DFT results

(100) U2Co2Al surface in P4/mbm, 3.5 Å thin film by PBEsol+SOC => surface formation energy 2.3 J/m²
Ir2Ni in Pnma, (001) surface, 3.9 Å film by PET-OMat-S (machine-learned potential) => surface formation energy 2.4 J/m²
AuAg3In in R3m, (11-20) surface, 7.4 Å film by SevenNet-l3i5 (machine-learned potential) => surface formation energy 0.6 J/m²
Co5InAl4 in P4/mmm, (110) surface, 4.0 Å film by SevenNet-0 (machine-learned potential) => surface formation energy 1.9 J/m²
(110) Y4Au3Zn surface in P4/mmm, 7.5 Å thin film by r2SCAN+SOC (remark: doubtful: it includes the strain energy of another functional's geometry) => surface formation energy 1.1 J/m²
(100) CaY3Zr2N6 surface in C2/m, 7.1 Å thin film by PET-OMAD-S (machine-learned potential) => surface formation energy 1.3 J/m²
(100) BaMgAl2Si surface in Imm2, 9.0 Å thin film by DFT (PBEsol) => surface formation energy 0.8 J/m²
(110) TaMo10 surface in C2/m, 4.1 Å thin film by DFT (r2SCAN) => surface formation energy 3.2 J/m²
(010) Li2TlCl3 surface in Immm, 5.1 Å thin film by r2SCAN+SOC => surface formation energy 0.1 J/m²
(100) K2CdGeSe4 surface in I-4, 11.3 Å thin film by r2SCAN+rVV10 => surface formation energy 0.4 J/m²
CoPt4Ni4 in I4/mmm, (100) surface, 15.8 Å film by r2SCAN+rVV10 (remark: doubtful: it includes the strain energy of another functional's geometry) => surface formation energy 2.6 J/m²
BaPdAgZn in R3m, (11-20) surface, 11.2 Å film by hybrid DFT (HSE06) (remark: doubtful: it includes the strain energy of another functional's geometry) => surface formation energy 0.7 J/m²